DFT results

Ti-Nb-W-Al compound Ti₄NbWAl₆ in C2/m | r²SCAN | density of states within about 0.4 eV of the Fermi level: 0.632 states/eV per atom
Y2ScPt6Pd3 in C2/m, -1.5% biaxial strain in the (010) plane | SOGGA11 | density of states within about 0.4 eV of the Fermi level: 0.689 states/eV per atom | energy relative to the unstrained cell: 7.160 meV/atom | mean in-plane stress, positive in tension: -4.412 GPa
ordered NiAl₀.₇₅In₁.₂₅ in P4̄3m | HSE06 (remark: doubtful) | density of states within about 0.4 eV of the Fermi level: 0.321 states/eV per atom
Cr-Ru-Ir compound Cr₂Ru₅Ir in I4/mmm | WC (remark: not the ground state; doubtful) | density of states within about 0.4 eV of the Fermi level: 1.131 states/eV per atom
ScPb in P21/m | BEEF-vdW | density of states within about 0.4 eV of the Fermi level: 0.707 states/eV per atom
CuGeSb in P2₁3 | BEEF-vdW (remark: doubtful) | density of states within about 0.4 eV of the Fermi level: 0.491 states/eV per atom
Ni-Mg-In-Sn compound Ni₄Mg₂In₅Sn in P4̄2m | vdW-DF-cx | density of states within about 0.4 eV of the Fermi level: 0.490 states/eV per atom
IrRhPt10 in I4/mmm, +3% biaxial strain in the (001) plane | r2SCAN+rVV10+SOC | density of states within about 0.4 eV of the Fermi level: 1.368 states/eV per atom
Ti₃Mo₃Ge₂Si in P6̄2m | PBEsol | density of states within about 0.4 eV of the Fermi level: 0.780 states/eV per atom
Mg-Zr-Ti-Pd compound Mg₃Zr₂TiPd₆ in Immm | BEEF-vdW | density of states within about 0.4 eV of the Fermi level: 0.778 states/eV per atom
Nb-W-Ru-Ni compound NbWRuNi in P1̄ | HSE06 | density of states within about 0.4 eV of the Fermi level: 0.575 states/eV per atom
Y₆SbAs₃Se₂ in C2 | optB88-vdW | density of states within about 0.4 eV of the Fermi level: 0.304 states/eV per atom
ScTiSi in P4/nmm | r²SCAN | density of states within about 0.4 eV of the Fermi level: 0.807 states/eV per atom
distorted 1T-niobium ditelluride | SCAN+rVV10 | density of states within about 0.4 eV of the Fermi level: 0.373 states/eV per atom
Nb10CoRh in C2/m, -1.5% biaxial strain in the (100) plane | HSE06 | density of states within about 0.4 eV of the Fermi level: 0.684 states/eV per atom | energy relative to the unstrained cell: 6.804 meV/atom | mean in-plane stress, positive in tension: -4.353 GPa
TaNb4W in C2/m | PBEsol | density of states within about 0.4 eV of the Fermi level: 1.167 states/eV per atom | shear modulus (Hill average): 44.07 GPa | Young's modulus (Hill average): 123.3 GPa | highest zone-centre vibration of the computed cell: 219.9 cm⁻¹ | energy of mixing from Ta5W and Nb5W in the C2/m structure: 4.686 meV/atom | Poisson's ratio (Hill average): 0.399
barium gallium telluride (Ba₂GaTe₄) in P2₁/m | LDA | density of states within about 0.4 eV of the Fermi level: 0.103 states/eV per atom
Lu₆In₃PN₂ in C2/m | HSE06 | density of states within about 0.4 eV of the Fermi level: 0.312 states/eV per atom
hafnium vanadium nitride (HfVN₂) in P6̄ | rev-vdW-DF2 | density of states within about 0.4 eV of the Fermi level: 0.631 states/eV per atom
ordered Sr₀.₅Ca₀.₅Ge in Amm2 | LDA | density of states within about 0.4 eV of the Fermi level: 0.415 states/eV per atom
TiMo₃Se₂Te₆ in P3m1, uniaxially strained by +2% along [11̄00], zero transverse strain | LDA | density of states within about 0.4 eV of the Fermi level: 0.301 states/eV per atom
9R-barium ruthenate, uniaxially strained by +1.6% along [0001], zero transverse strain | SOGGA11 | density of states within about 0.4 eV of the Fermi level: 0.594 states/eV per atom | energy relative to the unstrained cell: 1.706 meV/atom | uniaxial stress, positive in tension: 3.228 GPa
MoSn₃S₇Se in P3m1 | LDA | density of states within about 0.4 eV of the Fermi level: 0.265 states/eV per atom
Co-Cu-Ag-Al compound Co₄CuAgAl₂ in Cmmm | PBEsol (remark: doubtful: it relaxed to a cell whose proportions differ from the given one's by over 8%) | density of states within about 0.4 eV of the Fermi level: 1.191 states/eV per atom | spin polarisation near the Fermi level: -67.50 % | shear modulus (Hill average): 57.45 GPa | Young's modulus (Hill average): 154.8 GPa | highest zone-centre vibration of the computed cell: 347.2 cm⁻¹ | largest spin moment on one atom: 1.081 μB